When Y3IrNi2Al3 (P-62m, #189) is calculated with DFT-PBEsol, the resistivity ρ at 300 K is 55.7 micro-ohm cm.
We ran DFT-PBEsol on ScGaAl (P-6m2, #187) and found that its resistivity ρ at 300 K is 20.3 micro-ohm cm.
When Sc3BC3 (P4/mmm, #123) is calculated with DFT-PBEsol, the resistivity ρ at 300 K is 28.0 micro-ohm cm.
When Nb5MoSn2 (P-4m2, #115) is calculated with DFT-r2SCAN (remark: doubtful), the resistivity ρ at 300 K is 181.9 micro-ohm cm.
When BaCaCu2Si2 (P-3m1, #164) is calculated with DFT-PBEsol, the resistivity ρ at 300 K is 24.2 micro-ohm cm.
When ZrVAl2 (I4/mmm, #139) (using the TiVAl2 cell parameters) is calculated with DFT-r2SCAN, the resistivity ρ at 300 K is 16.5 micro-ohm cm.
When V2WGe2Si4 (C222, #21) is calculated with DFT-r2SCAN, the resistivity ρ at 300 K is 46.7 micro-ohm cm.
When TaW2Nb (C2/m, #12) is calculated with DFT-r2SCAN, the resistivity ρ at 300 K is 7.5 micro-ohm cm.
When Y2Rh2In (Immm, #71) is calculated with DFT-r2SCAN, the resistivity ρ at 300 K is 36.4 micro-ohm cm.
We ran DFT-r2SCAN on LaRh2Pt3 (Cmmm, #65) and found that its resistivity ρ at 300 K is 21.3 micro-ohm cm.
We ran DFT-r2SCAN on Ti4AlN2S (P-6m2, #187) (using the Ti4AlC2S cell parameters) and found that its resistivity ρ at 300 K is 40.0 micro-ohm cm.
When ZrRuAl (P-62m) is calculated with DFT-PBEsol, the resistivity ρ at 300 K is 58.5 micro-ohm cm.